First-principles data

Task: estimate the r2SCAN-D4//ωB97X-D3(BJ) result for the gas-phase dissociative ionization e⁻ + Sn(CH2tBu)Cl3 → SnCl3 + CH2tBu⁺ (rearranged) + 2 e⁻ (remark: not checked against measurements).
Answer: Eth (thermochemical, 0 K) 9.04 eV